First-principles data

Task: estimate the GFN1-xTB (tight binding) result for anatase (TiO2) ((001) in-plane biaxial strain of +1.5%).
Answer: energy difference ΔE with respect to the unstrained lattice 2.967 meV atom⁻¹ and mean in-plane stress σ∥ (positive = tensile) 3.105 GPa